{"formula": "gaseous Ti(SH)3⁺", "case": "singlet, cation of: tris(sulfanyl)titanium", "xc": "ωB97X-D3(BJ)", "ZPE correction [eV]": 0.742, "lowest vibrational frequency in the harmonic approximation [cm^-1]": 45, "highest harmonic frequency ω_max [cm^-1]": 2670}
{"formula": "aqueous conversion of [Fe(C2H3O2)(OH)(H2O)4]⁺ (octahedral, sextet, ligand bound by 1 carboxyl O) to [Fe(C2H3O2)(OH)(H2O)3]⁺ (octahedral, sextet, ligand bound by 2 carboxyl O)", "case": "balanced by liquid water; ligand, in any protonation state: acetate", "xc": "r2SCAN-D4/SMD//B3LYP-D4 with no outer waters", "remark": "not checked against measurements", "Gibbs energy change under standard-state conditions at 25 °C [kJ mol⁻¹]": 0.3}
{"formula": "reaction B2* → 2 B* on Al-terminated θ-CuAl2(001)", "xc": "rev-vdW-DF2", "remark": "not checked against measurements", "reaction energy with each species adsorbed separately [eV]": 0.14}
{"formula": "amorphous-phase InGaZnO4", "case": "H atom (neighbours Zn at 1.75 Å (which has 3 O), In at 2.10 Å (5 O); nearest O at 2.62 and 2.79 Å) at interstitial H (charge -1; as H on metal; nearest metals Zn at 1.7 Å, In at 2.1 Å, Zn at 2.9 Å, Ga at 3.0 Å and In at 3.2 Å)", "xc": "HSE06 on r2SCAN geometries", "remark": "such values missed their lab check, which had only other elements; a learned potential made the glass; usually not the lowest form at this charge; includes a lasting rearrangement of the glass; the sign means little, as η is near 1", "²H NMR quadrupolar coupling parameter C_Q [MHz]": 0.029, "ηQ": 0.88}
{"formula": "hexagonal GaN", "case": "Ag_i", "xc": "HSE06 hybrid DFT", "remark": "a lower state may be missing; a further charge may be stable; this method missed its lab check", "lowest stable defect charge state [e]": 0.00}
{"formula": "isolated system of one neutral molybdenum atom and one neutral palladium atom", "case": "lowest-lying state found, central collision (b = 0), energy in the centre-of-mass frame", "xc": "scalar-relativistic r2SCAN", "remark": "not checked against measurements", "distance of closest approach r0 at E = 1000 eV [Å]": 0.688, "distance of closest approach r0 at E = 3000 eV [Å]": 0.4877}
{"formula": "the aqueous cleavage of the Ti-N bond of Ti(NH2)3-NHTi(NH2)3 (a cluster model of a nitrogen-rich nitride of Ti) by HO2⁻ (keeping its O-O bond)", "case": "3 further explicit waters, etchant at 1 mol/L, direct path with no adduct", "xc": "PBE0-D3(BJ)/SMD//B3LYP-D4", "remark": "this method missed its lab check; the change with temperature is unreliable; the metal has fewer neighbors than in many solids, so may react far more easily than its film; the metal may hold too few waters; ωB97M-V's barriers on metals are below measured ones; forms with a further bridge, which can be much lower, were left out", "decadic logarithm of the Eyring–Polanyi rate per bond in s⁻¹ at 80 °C with etchant at 1 mol dm⁻³": 8.3}
{"formula": "H_i in a-In2O3", "case": "180-atom model no. 7", "xc": "HISS + transition-state theory with r2SCAN prefactors", "remark": "a learned potential made the glass; the activation energy is too high, to judge by measurements", "diffusion activation energy of the defect (charge state +1, 100–400 °C) [eV]": 1.22, "common logarithm of the pre-exponential diffusion constant D₀ in cm² s⁻¹, charge state +1, 100 to 400 °C": -1.7}
{"formula": "OH-terminated amorphous SiO2 (4.1 OH nm⁻²)", "case": "band of the bend of OH bonded to Si (mixed with the antisymmetric Si-O stretch of OH bonded to Si; motion of the slab's own bonds; the 2nd highest in wavenumber of 4 such; one mode per cell) at the reacting site before the step O-H* + HfCl4 → O-HfCl3* + HCl, slab model with a cell area of 1.5 nm²", "xc": "r2SCAN+rVV10", "remark": "one small patch, and a learned potential made the glass", "weight of the assigned motion in the band [%]": 43}
{"formula": "baddeleyite (O2Zr)", "case": "Ti_Zr, charge -2, spin 1, about C1 symmetry, nucleus: O with 2 Zr at 1.98 to 2.08 Å and 1 Ti at 2.15 Å, 2.15 Å from the atom with the most spin", "xc": "DD-PBE0 on HSE06 geometries", "¹⁷O A_iso [MHz]": 1.32, "oxygen-17 anisotropic hyperfine constant b, defined by A∥ = a + 2b [MHz]": -0.48, "quadrupolar coupling constant χ of oxygen-17 [MHz]": 0.34, "Voronoi spin population of the atom [electrons]": 0.019}
{"formula": "the gas-phase ion-pair formation e⁻ + ReOF → ReO⁺ + F⁻ + e⁻", "xc": "CCSD(T)//ωB97X-D3(BJ)", "remark": "not checked against measurements; some of this molecule's thresholds have a large triples correction; a ground state's spin is unsure", "thermochemical threshold Eth(0 K) [eV]": 10.93}
{"formula": "amorphous indium-gallium oxide (2:1 In:Ga)", "case": "O atom (bonded to 2 In and 1 Ga; to 2 In and 2 Ga without the defect; 2.58 Å from the defect) at an O vacancy (charge +2; the missing O was bonded to 2 In and 2 Ga; nearest metals Ga at 2.2 Å, In at 2.6 Å, In at 2.7 Å, Ga at 2.7 Å and Ga at 3.4 Å)", "xc": "HSE06 on r2SCAN geometries", "remark": "such values missed their lab check; a learned potential made the glass; the sign means little, as η is near 1", "oxygen-17 quadrupolar coupling C_Q [MHz]": 4.35}
{"formula": "reaction Ru(PhEt)(chd)* → Ru(cyclo[C(CH2CH2)CHCHCHCHCH])(chd)* + H* on Ru(10-15)", "case": "PhEt: ethylbenzene, chd: 1,3-cyclohexadiene", "xc": "RPBE//rev-vdW-DF2", "ETS relative to the gas-phase reactant [eV]": -1.80}
{"formula": "gas-phase dissociative ionization e⁻ + Hf(NH2)2(NMe2) → Hf(NH2)2⁺ + NMe2 + 2 e⁻", "xc": "PBE0-D3(BJ)//ωB97X-D3(BJ)", "remark": "not checked against measurements", "thermochemical threshold Eth(0 K) [eV]": 9.95}
{"formula": "amorphous multicomponent oxide with In, Ga and Zn cations in a mole ratio of 2:1:2", "case": "O atom (bonded to 2 In and 2 Ga; 3.18 Å from the defect) at interstitial H (charge -1; as a hydroxyl; nearest metals Zn at 2.4 Å, Ga at 2.5 Å, Ga at 2.6 Å, In at 2.8 Å and Ga at 2.8 Å)", "xc": "HSE06 on r2SCAN geometries", "remark": "such values missed their lab check; a learned potential made the glass; the structure isn't a minimum in HSE06; it may ionize in a larger cell; metals trap two of the electrons, and in HSE06 such forms are almost never as stable as charge +1; includes a lasting rearrangement of the glass", "oxygen-17 quadrupolar coupling C_Q [MHz]": -2.38}
{"formula": "the reaction SiClI* → SiCl* + I* on Si-terminated NiSi2(111)", "xc": "rev-vdW-DF2", "remark": "this method missed its lab check; no saddle, as the path falls straight to the products; the top lies below the separated reactants or products", "proposed-path barrier height above the adsorbed initial state [eV]": -0.06}
{"formula": "the aqueous equilibrium [In(C6H5O7)(H2O)4] ⇌ [In(C6H5O7)(OH)(H2O)2]⁻ + H2O + H⁺", "case": "ligand, in any protonation state: citrate", "xc": "ωB97M-V/SMD//B3LYP-D4 with 12 explicit outer waters", "remark": "this method missed its lab check; the method's mean absolute error on like measurements is 1.6 log units", "pK_a at 25 °C": 3.7, "ΔrG⦵(25 °C) [kJ mol⁻¹]": 21.3}
{"formula": "amorphous gallium-zinc oxide (1:5 Ga:Zn)", "case": "O atom (bonded to 2 Ga and 1 Zn at 1.84 to 1.93 Å), undefected host, quenched structure no. 2", "xc": "r2SCAN with semicore states", "remark": "such values missed their lab check; a learned potential made the glass", "oxygen-17 quadrupolar coupling C_Q [MHz]": 5.34}
{"formula": "gas-phase reaction BCpCl2 → BCpCl + Cl", "xc": "r2SCAN-D4//PBE0-D3(BJ)", "remark": "not checked against measurements", "bond dissociation enthalpy at 298 K [kJ mol⁻¹]": 468.0}
{"formula": "(2×1)-reconstructed Si0.25Ge0.75(001) surface terminated with hydrogen except at the reaction site", "case": "band of the symmetric Ge-H stretch of GeH3 bonded to Si (2 modes per cell) at the reacting site after the step Ge2H6(g) → GeH3* + GeH3* (at the two atoms of one dimer (bare Si and bare Si)), slab model with a cell area of 2.5 nm²", "xc": "rev-vdW-DF2", "remark": "the product may have lower forms", "average length of the stretching bonds [Å]": 1.543}
{"formula": "near-interface N dangling bond back-bonded to two Si for Si2N2O on Si(001)", "case": "4.6 Å into the amorphous Si2N2O from interface 1, total charge 0, reaction: N• + H2 → N-H + H", "xc": "HISS + transition-state theory with a kT/h prefactor", "remark": "one path at one site in one model; not checked against measurements", "log10(k_rev/s⁻¹) with zero-point energy correction at 125 °C": 5.9, "log10(k_rev/s⁻¹) with zero-point energy correction at 400 °C": 9.0}
{"formula": "(10-10) 180° domain wall in R3c LiNbO3", "case": "X-type domain wall, biaxial strain +2% (⊥ c)", "xc": "r2SCAN meta-GGA", "remark": "not checked against measurements", "domain wall formation energy (DWE) [mJ/m²]": 189.8, "areal energy barrier for rigid domain-wall motion by one step [mJ/m²]": 19.2, "difference in polarization between the domains on either side of the wall [μC/cm2]": 160.5}
{"formula": "gaseous SiF(OH)⁺", "case": "doublet, cation of: fluoro(hydroxo)silicon", "xc": "ωB97X-D3(BJ)", "ZPE correction [eV]": 0.447}
{"formula": "amorphous multicomponent oxide with In, Ga and Zn cations in a mole ratio of 4:2:3", "case": "O atom (bonded to 3 In and 1 Zn; to 2 In and 1 Zn without the defect; 2.94 Å from the defect) at an O vacancy holding one H (charge +1; as H on metal; the missing O was bonded to 3 In and 1 Zn; nearest metals In at 1.9 Å, Zn at 2.0 Å, In at 2.5 Å, In at 3.1 Å and Zn at 3.5 Å)", "xc": "HSE06 on r2SCAN geometries", "remark": "such values missed their lab check; a learned potential made the glass", "oxygen-17 quadrupolar coupling C_Q [MHz]": -2.26}